| formula | method | result |
|---|---|---|
| SrSe (100) [Fm-3m] deposited on P (010) [Cmce] | r²SCAN+rVV10 with HSE06 band edges | Ev(SrSe) - Ev(P) -0.810 eV; Ec(SrSe) - Ec(P) 1.74 eV |
| F-43m SiC(110) on Fd-3m La2Hf2O7(110) | r²SCAN+rVV10 with HSE06 band edges | Ev(SiC) - Ev(La2Hf2O7) 1.35 eV; Ec(SiC) - Ec(La2Hf2O7) -2.33 eV |